{"compound": "SrCuGa2Al", "space_group": "I-4m2", "system": "(100) surface, 4.2 Å film", "method": "HSE", "work function [eV]": 3.23}
{"compound": "bismuth(III) telluride", "system": "substitutional chlorine on the tellurium site (Cl_Te) (site 2 of 3) in a sheet, 1 in 18", "method": "LDA", "remark": "doubtful", "work function [eV]": 4.29}
{"compound": "Sc₄ZrZn", "space_group": "P4/mmm", "system": "(110) surface plane, 4.5 Å film", "method": "r²SCAN", "work function [eV]": 3.14}
{"compound": "BaCuMnSe₃", "space_group": "Cmcm", "system": "(110) surface plane, 11.4 Å film", "method": "r²SCAN", "work function [eV]": 4.29}
{"compound": "Fe₄Zn₃", "space_group": "I4/mmm", "system": "(101) surface plane, 8.6 Å film", "method": "BEEF-vdW", "work function [eV]": 4.13}
{"compound": "ErV₂Ga₄", "space_group": "I4/mmm", "system": "(100) surface plane, 9.8 Å film", "method": "GGA-PBEsol", "work function [eV]": 4.35}
{"compound": "Yb3Co", "space_group": "Pnma", "system": "(100) surface, 10.7 Å film", "method": "r²SCAN", "work function [eV]": 2.82}
{"compound": "ReAl₁₂", "space_group": "Im3̄", "system": "(001) surface plane, 7.5 Å film", "method": "r²SCAN", "remark": "doubtful", "work function [eV]": 3.96}
{"compound": "MgIr₂Zn₆", "system": "(11-20) film, about 7 Å thick ({10-10} on the underlying hexagonal axes)", "method": "HSE", "work function [eV]": 4.03}
{"compound": "NbW", "space_group": "Amm2", "system": "(110) surface plane, 8.3 Å film", "method": "r2SCAN+SOC", "work function [eV]": 3.89}
{"compound": "RuRhAlSi", "space_group": "F-43m", "system": "(110) surface, 4.2 Å film", "method": "r2SCAN+D3(BJ)", "work function [eV]": 4.83}
{"compound": "Ca2GaSi", "space_group": "Amm2", "system": "(010) surface, 6.6 Å film", "method": "GGA-PBEsol", "work function [eV]": 3.44}
{"compound": "Nb₃VTe₈", "system": "sheet", "method": "r²SCAN", "remark": "not the ground state; doubtful", "work function [eV]": 4.81}
{"compound": "La₂Pd₆P", "space_group": "R3̄m", "system": "(0001) surface plane, 5.7 Å film", "method": "rev-vdW-DF2", "work function [eV]": 4.57}
{"compound": "Ti₂TaW₂Mo₄", "space_group": "C2/m", "system": "(001) surface plane, 13.4 Å film", "method": "r2SCAN+SOC", "work function [eV]": 4.59}
{"compound": "NiAuIn₂", "space_group": "P3̄m1", "system": "(101̄0) surface plane, 3.6 Å film", "method": "GGA-PBEsol", "work function [eV]": 4.09}
{"compound": "MnPt₃", "space_group": "P6₃/mmc", "system": "(0001) surface plane, 6.7 Å film", "method": "GAM", "work function [eV]": 4.97}
{"compound": "Mo2CoNi2Si4", "space_group": "P-3m1", "system": "(11-20) surface, 5.6 Å film", "method": "HSEsol", "work function [eV]": 4.33}
{"compound": "MnFe3", "space_group": "P63/mmc", "system": "(0001) surface, 7.8 Å film", "method": "HSE", "work function [eV]": 4.71}
{"compound": "TaSn₂S₄Se₂", "space_group": "Cm", "system": "sheet, 1 layer", "method": "vdW-DF-cx", "work function [eV]": 5.62}
{"compound": "La₂Pd₂SiAs", "space_group": "P6̄m2", "system": "(112̄0) surface plane, 6.4 Å film", "method": "HSE", "work function [eV]": 3.46}
{"compound": "CoCrP2", "space_group": "P21/m", "system": "(001) surface, 17.3 Å film", "method": "N12", "work function [eV]": 5.03}
{"compound": "Sc₃S₂", "space_group": "R3̄c", "system": "(0001) surface plane, 11.7 Å film", "method": "GGA-PBEsol", "work function [eV]": 4.09}
{"compound": "TaVW₄", "space_group": "P4/mmm", "system": "(110) surface plane, 8.9 Å film", "method": "GGA-PBEsol", "work function [eV]": 4.82}